Computed values

Compound  Symmetry  System  Method  Theoretical bandgap energy [eV]  measured
trigonal FeNiSbBr  P3m1  -  PBEsol  0.00  -
cubic BaFCl  F$\bar{4}$3m  -  HSE06@PBE  7.97  -
ScGaAl2N4  P4mm  -2% uniaxial strain along [100]  r2SCAN  1.11  -
hexagonal Zr$_2$InB  P6$_3$/mmc  strained +1.5% in shear between [11$\bar{2}$0] and [1$\bar{1}$00]  PBEsol  0.00  -
zinc-blende InP  -  -0.75% uniaxial strain parallel to [110]  GW (G0W0 from LDA)  1.15  unstrained InP (zincblende, F-43m): band gap = 1.42 eV (direct)
cubic Rb$_2$MnF$_6$  Fm$\bar{3}$m  -1.6% (111) biaxial strain  HSEsol  5.56  -
ZnSiS$_3$  -  2D form, lattice parameters set to CdSiS$_3$ values  rev-vdW-DF2  0.00  -
half-Heusler ZrCoBi  -  -1% uniaxial strain parallel to [001]  GW (G0W0 from PBEsol)  1.18  -
rhombohedral MoReS$_4$  R3m  at a pressure of 4.5 GPa  r2SCAN+rVV10  0.00  -
tetragonal ordered Ta$_{0.5}$Nb$_{0.5}$Te$_4$  P422  -  PBEsol  0.00  -
trigonal ordered PbCd$_2$Se$_{1.5}$Te$_{1.5}$  P3m1  -  HSE06@PBE  1.10  -
tetragonal ordered Ga$_{0.5}$Al$_{0.5}$Sb  P$\bar{4}$m2  -  r2SCAN  1.08  -